r2SCAN+rVV10 on r2SCAN geometries run on Ir (Fm3̄m), cleavage along a (111) plane doped with W at Ir sites, 3.91 W per nm² or 1 per 4 primitive cells of the plane, neutral cell, cut between atomic planes 2.22 Å apart (remark: the same calculation in r2SCAN missed its lab check) finished: change in the relaxed work of separation per W atom (its segregation energy from the crystal to the new surface, negative if it embrittles) = 0.43 eV, relative change in the relaxed work of separation (from the pure crystal's) = 4.5 %